Simulation summary

[rev-vdW-DF2] monoclinic ordered WSe1.5Te0.5 (C2/m), 2D sheet, 2-layer stack: EA = 3.67 eV
[PBE+D4] chalcopyrite CuInS2, (110) surface plane, 5.9 Å thick: EA = 4.25 eV; vs measured: CuInS2 (chalcopyrite, I-42d): electron affinity = 4.04 eV
[PBE0] rhombohedral ordered In0.5Ga0.5S0.5Se0.5 (R3m), 2D sheet, 3-layer stack (remark: doubtful): EA = 3.39 eV
[DFT-LDA] rhombohedral Hg2AsI (R3m), (11-20) surface plane, 4.4 Å thick: EA = 3.82 eV